DFT results

compound, system, theory, remark, result
"AlN(0001), with three F for every four top Al atoms", "surface Al atom (bonded to 3 N and F; 1.8 Å below the adsorbate-free surface's top heavy atom) beside intact adsorbed HF, coverage 1.00 per nm²", PBEsol ΔSCF on r²SCAN+rVV10 geometries, "its lab check passed, but had no case like this; the slab has an unscreened polarization field; partly dissociated, with a bond stretched by over 18%; the slab's own field lowers the top's lines by roughly 0.55 eV against the substrate's; a bond of the surface opens", binding energy offset of the aluminum 2p3/2 photoemission peak from the substrate's own peak 0.93 eV
"bare, unpassivated (1-102) surface of the α polymorph of Al2O3", "surface Al atom (bonded to 5 O, and to N of the adsorbate; 0.2 Å below the adsorbate-free surface's top heavy atom) beside intact adsorbed aniline, adsorbed at an areal density of 0.82/nm²", r²SCAN ΔSCF on r²SCAN+rVV10 geometries, -, binding energy offset of the aluminum 2p3/2 photoemission peak from the substrate's own peak -0.02 eV; initial-state part of BE(Al 2p3/2) − BE(substrate Al 2p3/2) -0.09 eV; relaxation contribution to the Al 2p3/2 chemical shift with respect to the substrate peak 0.07 eV
bare GaAs (110) substrate, "Al atom (bonded to 2 C and Cl, and to As of the surface) of intact adsorbed AlMe2Cl, adsorbed at an areal density of 0.74/nm²", r²SCAN ΔSCF on r²SCAN+rVV10 geometries, not checked against measurements, Al 2p3/2 XPS chemical shift vs. gas-phase Al(CH3)2Cl (its Al bonded to 2 C and Cl) -2.31 eV; initial-state contribution to the Al 2p3/2 core-level shift relative to Al bonded to 2 C and Cl in gaseous AlMe2Cl -0.13 eV; relaxation part of the Al 2p3/2 core-level binding-energy shift relative to Al with 2 C and Cl neighbors in isolated gas-phase (CH3)2AlCl -2.18 eV
amorphous HfO2 with 6.7 OH groups/nm², "Al atom (bonded to 3 N, and to O of the surface) of intact adsorbed Al(NMe2)3, adsorbed at an areal density of 0.84/nm²", HSE06 ΔSCF on r²SCAN+rVV10 geometries, "not checked against measurements; one small patch, and a learned potential made the glass; at best metastable, as a reacted form is lower", core-level Al 2p3/2 binding-energy shift (relative to Al bonded to 3 N in gaseous Al(NMe2)3) -0.60 eV
clean (101) face of TiO2 in the anatase structure, "Al atom (bonded to 3 C, and to O of the surface) of intact adsorbed AlEt3, adsorbed at an areal density of 0.86/nm²", r²SCAN ΔSCF on r²SCAN+rVV10 geometries, "not checked against measurements; at best metastable, as a reacted form is lower", Al 2p3/2 CLS (reference: Al coordinated to 3 C in a free Et3Al molecule) -1.35 eV; initial-state part of the Al 2p3/2 shift (relative to Al bonded to 3 C in gaseous AlEt3) 0.11 eV; final-state (screening) part of the Al 2p3/2 shift (relative to Al bonded to 3 C in gaseous AlEt3) -1.46 eV
OH-terminated α-cristobalite SiO2(101) bearing 4.9 single Si–OH groups per square nanometer, "Al atom (in C2H6AlO; bonded to O and C, and to 2 O of the surface) of the adsorbed product of the step O-AlMe2* + N2O → O-AlMe(OMe)* + N2 (earlier: AlMe3 monomer binds at O-H and loses Me as CH4), adsorbed at an areal density of 0.61/nm²", PBEsol ΔSCF on r²SCAN+rVV10 geometries, not checked against measurements; the product may have lower forms, XPS chemical shift of Al 2p3/2 with respect to Al bound to 3 C in gaseous trimethylaluminium 0.09 eV
bare RuAl(110), "surface Al atom (bonded to 6 Ru and 3 Al, and to C of the adsorbate; 0.1 Å below the adsorbate-free surface's top heavy atom) beside intact adsorbed phenol, coverage 1.00 per nm²", PBEsol ΔSCF on r²SCAN+rVV10 geometries, "its lab check passed, but had no case like this", binding energy offset of the aluminum 2p3/2 photoemission peak from the substrate's own peak 0.46 eV
dimerized (100) surface of Si0.5Ge0.5 with (2×1) periodicity and one chlorine atom adsorbed on each dimer atom, "Al atom (in C4H10Al; bonded to 2 C, and to Cl of the surface) of reacted AlEt3 (split into C4H10AlCl (with Cl from the slab, with no bond to the surface) and C2H5 (on Si)), adsorbed at an areal density of 0.82/nm²", PBEsol ΔSCF on r²SCAN+rVV10 geometries, not checked against measurements; one random arrangement of the alloy; other products may be lower, Al 2p3/2 CLS (reference: Al coordinated to 3 C in a free Et3Al molecule) -0.50 eV
bare GaN(10-10), "Al atom (bonded to 3 Cl, and to 2 N and Ga of the surface) of intact adsorbed AlCl3, coverage 1.01 per nm²", PBEsol ΔSCF on r²SCAN+rVV10 geometries, "not checked against measurements; at best metastable, as a reacted form is lower", Al 2p3/2 CLS relative to Al coordinated to 3 Cl in an isolated AlCl3 molecule -2.55 eV